DFT results

* H-terminated Si(001)-(2×1), reaction SnCl2(g) + H* → SnHCl2* (insertion in a surface bond) at a surface Si atom, 2.36 nm² surface cell: r2SCAN+rVV10 saddle-point distance R(Sn···Si) of the bond formed in the reaction 2.64 angstrom, saddle-point distance R(Sn···H) of the bond formed in the reaction 1.89 angstrom, TS bond length of the scissile Si-H bond 2.03 angstrom, lower bound on the magnitude of the TS imaginary frequency 315 cm-1
* elementary step c-[BBB]* → BBB* on Mo(321): r2SCAN+rVV10//rev-vdW-DF2 (remark: not checked against measurements) surface reaction energy ΔE, each adsorbate in its own cell -0.30 eV
* CHOH_ads → HCO_ads + H_ads on aluminum-terminated Al$_{3}$Ti(110): harmonic transition-state theory on optB88-vdW//rev-vdW-DF2 (remark: the same calculation in rev-vdW-DF2 missed its lab check on barriers) decadic logarithm of the forward rate coefficient in s⁻¹ at 200 °C 8.1, decadic logarithm of the forward rate coefficient in s⁻¹ at 300 °C 8.9, decadic logarithm of the forward rate coefficient in s⁻¹ at 400 °C 9.4, log10 of the reverse rate constant in s⁻¹ at 300 °C, per site at unit coverages 2.6
* single gas-phase pair of neutral V and Zn atoms, lowest electronic state found, classical scattering, repulsive part of the potential, vs. center-of-mass energy: scalar-relativistic PBE0 (remark: not checked against measurements) diffusion cross-section Q⁽¹⁾ at E = 100 eV 3.45 Å², diffusion cross-section Q⁽¹⁾ at E = 300 eV 2.05 Å², diffusion cross-section Q⁽¹⁾ at E = 1000 eV 1.06 Å², diffusion cross-section Q⁽¹⁾ at E = 3000 eV 0.553 Å²
* clean NiSi(010) slab (Miller indices referred to the Pnma cell with b shortest), surface Si atom (bonded to 4 Ni and Si, and to C of the adsorbate; 0.1 Å above the adsorbate-free surface's top heavy atom) beside reacted CF2 (split into CF (on Ni and Si) and F (on Si)), coverage 0.89 × 10¹⁴ cm⁻²: RPBE ΔSCF on r2SCAN+rVV10 geometries (remark: its lab check passed, but had no case like this; the thin slab distorts; the surface is metastable, as it has a lower form; other products may be lower) Si 2p3/2 binding energy (referenced to the Fermi level, calibrated to one measured line) 99.30 eV, Si 2p3/2 CLS relative to the substrate component -0.38 eV
* HfBr$_{4}$ adsorbed on bare θ-TaN(0001), ending in Ta, molecular adsorption, coverage 1.12 nm⁻²: r2SCAN+rVV10 (remark: partly dissociated, with a bond stretched by over 18%; the surface is metastable, as it has a lower form; at best metastable, as a reacted form is lower in r2SCAN+rVV10) distortion energy of the surface on adsorption 0.32 eV, adsorbate distortion energy 4.95 eV, interaction energy of the deformed adsorbate and surface -9.70 eV, dispersion component of the adsorption energy from the nonlocal correlation functional -0.99 eV, change in zero-point energy upon adsorption 0.02 eV, highest-frequency harmonic mode of the adsorbate 219 cm-1
* amorphous SiO$_{2}$ with 4.1 OH/nm², reaction O-H* + BCl3 → O-BCl2* + HCl, at a gas pressure of 10 Pa, in a 1.45 nm² simulation cell: transition-state theory on rev-vdW-DF2//r2SCAN+rVV10 (remark: this method missed its lab check on sticking probabilities; one patch of a glass that a learned potential made; the slab has a lower form) Arrhenius activation energy referenced to the adsorbed state at 250 °C 0.27 eV, log10 k$_{fwd}$ (k$_{fwd}$ in s⁻¹, adsorbed reactant) at 250 °C 10.5, log10 k$_{r}$ (reverse reaction, k$_{r}$ in s⁻¹) at 250 °C 8.5, log10 γ (γ = reaction probability per collision) at 250 °C -0.6
* Cu on the Si sublattice at the Σ5 (310)[001] symmetric tilt GB of CoSi$_{2}$ with the fluorite structure, solute on the most highly compressed Si site, 0.89 nm² of boundary per solute atom: r2SCAN (remark: not checked against measurements) E$_{seg}$ vs. substitutional solute in bulk CoSi$_{2}$ (E$_{seg}$ < 0: segregation favored) -0.27 eV
* the gas-phase reaction [SiF2]2 → 2 SiF2: r2SCAN-D4//PBE0-D3(BJ) (remark: not checked against measurements) Δ$_{diss}$H(298 K) 48.1 kJ mol⁻¹
* gas-phase ion-pair formation e⁻ + 1,3-C4H6 → CH2CHCHCH⁺ (rearranged) + H⁻ + e⁻, parent molecule: 1,3-butadiene: PBE0-D3(BJ)//ωB97X-D3(BJ) (remark: not checked against measurements) thermochemical threshold at 0 K 11.04 eV
* electron-attachment-induced CO loss from gas-phase W(CO)$_{5}$(NH$_{3}$) giving W(CO)$_{4}$(NH$_{3}$)⁻: r2SCAN-D4//ωB97X-D3(BJ) (remark: not checked against measurements) thermochemical threshold at 0 K 0.52 eV
* isolated slab with 6 metal-atom layers built from bulk P42/nmc ZrO$_{2}$ in the (110) orientation, 3.6 × 3.6 × 5.2 Å cell setting, +1.5% equibiaxial strain, adsorbate-free, no symmetry breaking allowed: PBEsol on r2SCAN+rVV10 geometries (remark: not checked against measurements; keeps its phase only while its symmetry is held) specific surface energy (mean of both faces, relative to the equally strained crystal) 1.91 J m⁻², excess energy over the strain-free bulk monoclinic polymorph (P21/c) 647.3 meV per cation, abs(E$_{vac}$(top face) − E$_{vac}$(bottom face)) 0.00 eV